crystal & system & method & remark & ground-state QTAIM charge of Al [e] & Al Bader charge (core-hole state, incl. hole charge) [e] \\
\hline
non-crystalline Al2O3 carrying 7.2 OH per nm² of surface & surface Al atom (bonded to 4 O, and to O of the adsorbate; 1.7 Å below the adsorbate-free surface's top heavy atom) beside reacted HCOOH (split into CHO2 (on Al) and H (on O)), areal coverage of 0.90 per square nanometer & r2SCAN on r2SCAN+rVV10 geometries & one small patch, and a learned potential made the glass; the surface is metastable, as it has a lower form; other products may be lower & 2.52 & 2.98 \\